DFT results

With DFT-r2SCAN, we obtain for the (100) surface of In4AlP2Sb3 in C2 (19.5 Å film) an EA of 3.39 eV.